Calculated properties

When the (001) Ba$_2$ScO$_4$ surface (I4/mmm) (6.6 Å thick film) is calculated with AM05, the vacuum work function is 3.45 eV.